Q: What does HISS give for vacant O site in amorphous In–Ga oxide (In:Ga = 1:2) (realization no. 7 of the 180-atom cell, electron chemical potential at the CBM, atomic reference ½O2) (remark: a learned potential made the glass; not checked against measurements)?
A: The E_form (q = +2, most stable site) is 2.52 eV and the E_form (q = 0, most stable site) is 2.80 eV.